Computed values

When the (112̄0) face of LuYO₃ (space group P3m1) (thickness t = 7.2 Å) is calculated with DFT-PBEsol, the VBM depth below vacuum is 4.49 eV.

We ran PET-OMat-S (machine-learned potential) on BeGePAs (space group R3m) (remark: without LO-TO splitting) and found that its highest-frequency Γ mode without LO–TO splitting is 532 cm⁻¹.

We ran DFT-PBEsol on the neutral Ge_Si defect (site 2 of 5) in Ge₉Si₅ (space group Cm) (42-atom supercell, Ge-rich conditions) and found that its ΔE_f is 0.03 eV.

When ThY (space group P4/mmm) is calculated with TPSS, the average DOS within approximately ±0.4 eV of the Fermi level is 1.402 states/eV per atom.

When CoMn (space group P6̄m2) is calculated with DFT-PBEsol, the lattice parameter a is 2.435 Å, the lattice parameter c is 3.897 Å, the crystal density is 9.448 g/cc, the mean nearest-neighbour (NN) spacing is 2.403 Å and the minimum nearest-neighbour distance is 2.403 Å.

When the (100) face of PtCoGeSi (space group Pmn2₁) (thickness t = 8.7 Å) is calculated with DFT-PBEsol, the WF is 4.83 eV.

We ran DFT (LDA) on the (0001) face of C40 VSi₂ (space group P6₄22) (thickness t = 4.2 Å) and found that its average DOS within approximately ±0.2 eV of the Fermi level is 0.827 states/eV per atom.

When the (010) face of monoclinic KO₃Cl (space group P2₁/m) (thickness t = 11.2 Å) is calculated with BLYP (remark: doubtful: it includes the strain energy of another functional's geometry), the γ_surf is 0.12 J/m².

We ran r2SCAN+rVV10 on Mn₂P₂As₃BrCl₂ (space group Cm) and found that its magnetization M is 0.89 Bohr magnetons per atom.

We ran DFT (r2SCAN) on ordered CdSe₀.₅Te₀.₅ (space group P2) and found that its lattice parameter a is 6.345 Å, its b lattice parameter is 6.348 Å and its lattice parameter c is 10.03 Å.

We ran DFT (LDA) on ordered Ge₀.₃₇₅Si₀.₆₂₅ (space group Pm) and found that its ΔH_f is 0.02 eV atom⁻¹.

We ran PBE+D2 on sinoite (Si₂N₂O) and found that its theoretical min. direct gap is 4.938 eV.